Simulation summary

crystal	space group	theory	remark	energy of mixing from TlS and GaS in the I4/mcm structure [meV/atom]
TlGaS2	I222, orthorhombic	MACE-MPA-0 (machine-learned potential)	doubtful: the cell and its end members may not have kept one structure	17.35
Tl3GaS4	I422, tetragonal	MACE-MPA-0 (machine-learned potential)	doubtful: the cell and its end members may not have kept one structure	154.2